Simulation summary

Formula & Symmetry & Case & Theory & Computed maximum bandgap in the neighbourhood of the Fermi energy [eV] & Computed gap between the highest occupied and lowest unoccupied levels [eV] \\
\hline
YScTa2O8 & P2, No. 3 & neutral yttrium self-interstitial, 24-atom cell & PBE & 1.909 & 0.255 \\